DFT results

Ba2Mg2P3 (space group C2/m); r2SCAN+rVV10; net magnetization: 0.00 μB/atom
NiGeF6 (space group No. 148); r2SCAN; highest magnetic moment on any atom: 1.74 Bohr magnetons; μ_0M_s: 0.00 T; lowest energy among non-FM spin configurations, referenced to FM: -1 meV per magnetic atom
TaGe (space group No. 198); LDA; ρ_calc: 13.10 g/cc; decomposition energy (negative if stable): 15 meV/atom; DOS at the Fermi level: 0.33 per eV per atom
SrPr2O4 (space group No. 62); HSE06 (remark: 4f levels left out); calculated E_g^dir: 4.66 eV
Tb3Mn2C6 (space group P63/m); r2SCAN (remark: 4f moments left out); net magnetization: 0.26 μB/atom
Ca3Si2P4 (space group No. 14), silicon-on-phosphorus antisite (Si_{P}); r2SCAN, against HSE06's band edges; donor transition level below the conduction band minimum: 1.51 eV; acceptor transition level relative to the valence band maximum: 0.58 eV; distance of the deepest charge transition level from the closer band edge: 0.58 eV
Ca2CrSbO6 (space group P21/c); r2SCAN+U; modulus of rigidity (G): 99 GPa; elastic modulus: 251 GPa
Au7CdAl2 (space group No. 4); r2SCAN; net magnetization: 0.00 μB/atom
Ba5Tl2I2 (space group No. 64); r2SCAN+rVV10; net magnetization: 0.00 μB/atom
hcp Tm (space group P63/mmc); r2SCAN; modulus of rigidity (G): 33 GPa; elastic modulus: 80 GPa [expt.: shear modulus 30.4 GPa, Young's modulus 74 GPa (hexagonal)]
Eu3InO (space group No. 221); r2SCAN+rVV10; cell volume per atom: 24.9 A^3/atom
MgCdTe2 (space group No. 122); HSE06; calculated E_g^dir: 2.45 eV; calculated band gap with SOC: 2.16 eV
NiPdTe (space group No. 62); r2SCAN; net magnetization: 0.00 μB/atom
Sr2CaAlO4F (space group No. 46); DD-r2SCANH with spin-orbit coupling; calculated band gap: 7.90 eV
Sn2O3 (space group No. 14); r2SCAN; E_f: -1.67 eV/atom
Hf4Co2In3Ga2 (space group No. 10), (1 0 -1) slab; r2SCAN; surface energy σ: 1.33 J m⁻²
Gd3Pd4Si4 (space group No. 71), (1 1 4) slab; r2SCAN+rVV10; surface energy σ: 1.47 J m⁻²
NbW2B4 (space group Immm), (017) surface; r2SCAN; E_vac − E_F: 4.40 eV
Zr3CoP2 (space group No. 62); r2SCAN; crystal elongation from the Wulff construction: 1.04; Wulff shape flatness: 1.1; largest {hkl} Wulff area fraction: 31.1 %; area-weighted mean surface energy from the Wulff construction: 1.79 J m⁻²; formation energy at a particle size of 5 nm: -0.940 eV/atom; degree of sphericity of the equilibrium crystal habit: 0.94
Ag2CdSiSe3S (space group No. 8), interstitial zinc atom (Zn_{i}); r2SCAN+rVV10, against HSE06's band edges; donor transition level below the conduction band minimum: 0.38 eV; distance of the deepest charge transition level from the closer band edge: 0.38 eV
cubic RuO4, interstitial manganese atom (Mn_{i}); r2SCAN+rVV10, against HSE06's band edges; donor transition level below the conduction band minimum: 0.40 eV; distance of the deepest charge transition level from the closer band edge: 1.35 eV
CuInSnSe4 (space group No. 82), elements: metals; r2SCANh; minimum site-exchange energy of two unlike atoms: 0.29 eV
ThMg2Pd5 (space group I4/mmm); r2SCAN; E_f: -0.81 eV/atom
SrTiV2O8 (space group No. 12); r2SCAN; net magnetization: 0.00 μB/atom
Zn2AlO2N (space group No. 36); r2SCAN; calculated E_g^dir: 2.11 eV
Zr26PtP27 (space group No. 225); PBEsol; B_0: 147 GPa
Na2HgSiTe4 (space group C2); r2SCAN+rVV10; E_f: -0.50 eV/atom
GeAs2 (space group No. 55); r2SCAN+D4; E_f: -0.06 eV/atom
Cr3Si4 (space group No. 139), (1 1 0) slab, NM calculation; PBEsol; E_vac − E_F: 4.55 eV
SmPdAl (space group Pnma), (101) surface; RPBE; RPBE ΔE_ads(*H): -0.46 eV
Cu2CdSiTeS3 (space group No. 8), (1 1 1) slab; r2SCAN+rVV10 (remark: a learned potential puts a cut that couldn't be used 0.12 J/m² lower); electron affinity χ from a semilocal functional: 4.16 eV; ionisation energy I at the semilocal level: 5.20 eV
β-Mn-type Mo3Co2N; r2SCAN; net magnetization: 0.50 μB/atom